Calculated properties

compound	symmetry	system	method	remark	result	measured
AgCuIn4	No. 123	-	hybrid DFT (HSE06)	-	volume per atom 22.8 A^3/atom	-
NbMnPd14	No. 123	In incorporated on the Pd sublattice (site 1 of 5), 1 in 28	SevenNet-l3i5 (machine-learned potential)	-	substitution energy E_sub -1.73 eV	-
KNaZnO2	C2/c	-	hybrid DFT (HSE06)	-	calculated largest gap near EF 3.396 eV; calculated highest occupied to lowest unoccupied eigenvalue gap 3.396 eV	-
plutonium monosilicide(001)	No. 62	5.6 Å film	DFT (PBEsol)	-	electron work function 3.41 eV	-
PbSnSTe	No. 11	-	PET-OMAD-S (machine-learned potential)	-	lowest zone-centre optic mode frequency (negative when imaginary) 37.45 1/cm	-
Cs2InCrI3Cl3	No. 42	-	MACE-MPA-0 (machine-learned potential)	-	maximum zone-centre phonon frequency ω_max of the modelled cell 273.0 1/cm	-
Nb2Cr3C2	No. 12	-	DFT (PBEsol)	-	volume per atom 10.8 A^3/atom	-
Ti3ZnCN	No. 164	-	DFT (r2SCAN)	-	length of lattice vector a 3.049 Å; unit-cell parameter c 18.19 Å	-
Mn4CuS8(001)	No. 216	13.8 Å film	HSEsol	not the ground state	calculated Eg 0.00 eV	-
ordered AlP0.25As0.75	No. 31	Ti incorporated on the Al sublattice (site 3 of 4), 1 in 16	SevenNet-0 (machine-learned potential)	-	substitution energy E_sub -0.01 eV	-
Y2OBr2	No. 12	two-dimensional crystal, 1 layer	DFT-LDA	doubtful: it includes the strain energy of another functional's geometry	formation energy from the elements -2.60 eV atom⁻¹	-
Fe3CoNi	P4mm	-	vdW-DF-C09	-	calculated Eg 0.00 eV	-
Pd3Ni2(110)	No. 15	8.2 Å film	vdW-DF-C09	-	density of states N(E) averaged over approximately EF ± 0.2 eV 1.679 states/eV per atom; spin polarization near EF -76.35 %; largest atomic spin magnetic moment 0.947 μB	-
Mg2Ir3Zn6	C2/m	neutral Ir vacancy (next to 2 Mg and 10 Zn), 33-atom cell, from the pure elements	hybrid DFT (HSE06)	doubtful: it includes the strain energy of another functional's geometry	E_form 1.32 eV	-
ordered MgSe0.5Te0.5(10-10)	No. 166	10.4 Å film	MS2	doubtful: it includes the strain energy of another functional's geometry	E_surf 0.76 J/m^2	-
fluorite calcium fluoride(311)	-	8.2 Å film	hybrid DFT (HSE06)	-	E_surf 1.02 J/m^2	CaF2 (Fm-3m): surface energy = 0.45 J/m² (experimental)